Calculated properties

rev-vdW-DF2 predicts that the band of the C-H stretch of CH2 bonded to two C (the lower in wavenumber of 2 such; one mode per cell) at the reacting site after the step Ru(chd)(CO)3 → Ru(chd)(CO)2* + CO (chd = 1,3-cyclohexadiene) on (101) surface of α-cristobalite SiO2 with 4.9 Q³ silanols/nm² (simulation cell of 1.6 nm²) (remark: the product may have lower forms) has a mean internuclear distance r of the bonds taking part in the stretch of 1.107 angstrom.
r2SCAN with semicore states predicts that an O atom (bonded to 4 In at 2.14 to 2.32 Å) in amorphous In2O3 (a-In2O3) (pristine structure from quench run 5) (remark: such values missed their lab check; a learned potential made the glass) has a ¹⁷O quadrupole coupling C_Q (eQV_zz/h) of -2.51 MHz.
TASK gives a complex of hydrogen with silicon-site boron close to where Si4O5N2 meets (001)-oriented Si (Si side of interface 1, d = 7.7 Å) (remark: one site in one model; one charge is only metastable; the passivant doesn't stay bonded at the defect; the same calculation in HSE06 missed its lab check) a -1/-2 CTL with respect to the VBM of Si of 1.32 eV.
r2SCAN gives rhombohedral germanium monotelluride [R3m] (polar rhombohedral structure, in compression along [2-1-10], other stresses relaxed) an elastic strain energy per atom under a compressive strain of 12% of 77.1 meV per atom.
HISS gives a Si vacancy near the interface of nitrided SiO2 on Si(110) (2.7 Å into the Si from interface 1, Si coordination 4) (remark: one site in one model; one charge is only metastable; a nearby site is lower; a lower state of another sort isn't counted; includes a wider rearrangement of the stack; its rebonding leaves an atom further out short of a bond; not converged with the cell's size; the same calculation in HSE06 missed its lab check) a +2/+1 CTL with respect to the VBM of Si of -0.01 eV.
ωB97M-V//ωB97X-D3(BJ) predicts that the reaction of RhF6 with H2O2 to form Rh(OOH)F5 and HF in the gas phase (remark: this method missed its lab check on activation energies; part of the path wasn't followed, so the barrier may be higher) has an activation enthalpy ΔH‡ at 298 K (quartet pathway, relative to isolated reactants) of -126.9 kJ mol⁻¹.
PBEsol predicts that the band of the Sn-B stretch of BH2 bonded to Si and Sn (one mode per cell) at the reacting site after the step BH3(g) → BH2* + H* (at the two atoms of one dimer (bare Si and bare Sn)) on pristine Si(001)(2×1) (simulation cell of 2.4 nm²) (remark: not checked against measurements; the product may have lower forms) has an infrared band strength per cell for out-of-plane polarisation of 0.5 km/mol.
r2SCAN gives mode I cleavage on (11-20) in hexagonal titanium diboride [P6/mmm] (AlB2-type, cleaved between atomic planes spaced 1.51 Å apart, both surfaces Ti/B-terminated) an unrelaxed E_sep (opening δ = 0.15 Å) of 0.311 J m⁻², an unrelaxed E_sep (opening δ = 0.3 Å) of 1.051 J m⁻², an unrelaxed E_sep (opening δ = 0.45 Å) of 2.006 J m⁻², an unrelaxed E_sep (opening δ = 0.55 Å) of 2.687 J m⁻², an unrelaxed E_sep (opening δ = 0.6 Å) of 3.030 J m⁻² and an unrelaxed E_sep (opening δ = 0.8 Å) of 4.351 J m⁻².
DD-RSH-CAM predicts that substitutional Re on the Zn site (Re_Zn) in orthorhombic ordered Mg0.5Zn0.5O [Pmc2_1] (atomically ordered alloy) (remark: spin-orbit coupling matters here, and is left out; less sure for a partly filled d or f shell; the host's gap may be too wide) has a (+4/+3) thermodynamic transition level above the valence band edge of 0.96 eV, a (+4/+3) thermodynamic transition level below the conduction band edge of 4.77 eV, a (+3/+2) thermodynamic transition level above the valence band edge of 3.36 eV and a (+3/+2) thermodynamic transition level below the conduction band edge of 2.37 eV.
r2SCAN predicts that Pt migration by the vacancy mechanism in Ta2AlC [P63/mmc] (on Al's site, paired with a vacancy of Al) (remark: not checked against measurements; activation energies built on it missed their lab check) has a migration energy in the (001) plane of 0.61 eV and a peak energy of the highest impurity–vacancy exchange step, measured from the most strongly bound impurity–vacancy pair of 0.58 eV.
HSE06 on r2SCAN geometries gives an O atom (bonded to 1 In, 1 Ga and 2 Zn; 3.49 Å from the defect) at interstitial H (charge -1; as H on metal; nearest metals Zn at 1.8 Å, In at 2.0 Å, Zn at 2.0 Å, Ga at 3.1 Å and Zn at 3.6 Å) in amorphous In-Ga-Zn oxide (In:Ga:Zn = 1:3:2) (remark: such values missed their lab check; a learned potential made the glass; usually not the lowest form at this charge; includes a lasting rearrangement of the glass) a ¹⁷O quadrupole coupling C_Q (eQV_zz/h) of 3.42 MHz.
r2SCAN on r2SCAN+rVV10 geometries gives 2H-phase MoS2 (P63/mmc) with 4.17% Sn-for-Mo substitution (dopant concentration 7.7×10²⁰ cm⁻³) (bulk vdW solid, neutral dopant array, undoped-host lattice parameters from r2SCAN+rVV10, site point group mm2, SOC off) (remark: not checked against measurements; another form is close in energy, and other methods may prefer it; its carriers are neither clearly free nor bound) a shift on doping of the fourth-lowest level into which the conduction band edge splits (majority spin) of -0.036 eV, a spectral weight of the fourth-lowest level into which the conduction band edge splits (majority spin) of 17 %, a shift on doping of the fifth-lowest level into which the conduction band edge splits (majority spin) of 0.025 eV, a spectral weight of the fifth-lowest level into which the conduction band edge splits (majority spin) of 10 %, a shift on doping of the sixth-lowest level into which the conduction band edge splits (majority spin) of 0.137 eV and a spectral weight of the sixth-lowest level into which the conduction band edge splits (majority spin) of 21 %.
r2SCAN with semicore states predicts that an O atom (bonded to 4 In at 2.12 to 2.30 Å) (the higher in coupling of 2 such) in amorphous mixed oxide of indium, gallium and zinc in the atomic proportions 10:1:1 (pristine structure from quench run 7) (remark: such values missed their lab check; a learned potential made the glass) has a ¹⁷O quadrupole coupling C_Q (eQV_zz/h) of 1.40 MHz.
RPBE//rev-vdW-DF2 predicts that OH adsorbed on Ir(111) precovered with 1.9 hfac per nm² (1.61 nm² cell, hfac: hexafluoroacetylacetonate) (remark: the same calculation in rev-vdW-DF2 missed its lab check on clean surfaces; the layer rearranges into a higher form than its reference, and a lower one may exist) has an E_f (vs. H2O(g), H2(g)) of 0.92 eV.
r2SCAN + harmonic transition-state theory predicts that a Si dangling bond (backed by two Si and one O) near the interface of HfO2/SiO2 on Si(001) (model 2) (0.5 Å into the Si from interface 4, the lower (001) face of Si against SiO2, total charge -1, reaction: Si-H → H in one of that atom's back bonds) (remark: one path at one site in one model; a carrier stays in the bands, so the reacting atoms have another charge; only H's modes are counted; no tunnelling; the same calculation in HSE06 missed its lab check) has a KIE (kH/kD) of the forward reaction at 125 °C of 1.8 and a KIE (kH/kD) of the forward reaction at 400 °C of 1.6.
LDA gives N-doped tetragonal (P42/nmc) ZrO2 with N on 3.12% of anion sites and charge-compensating O vacancies on 1.56% of O sites (coherent with the polar phase's (111) plane at +2% biaxial strain, in its own energetically preferred orientation, Zr32O61N2 simulation cell) (remark: not checked against measurements; the tetragonal cell is distorted, and is tetragonal only on average) a calculated Eg (counting any defect levels) of 3.58 eV.